Computed values

Within DFT-r2SCAN, TiAl2 (Pmmn) (ε_biax = -0.75% in the (001) plane) is found to have a theoretical band-gap energy of 0.0 eV.
ZrTi4Se10 (P-3m1) (cell parameters taken from ZrTi4S10) was studied in HISS, where its theoretical band-gap energy equals 0.0 eV.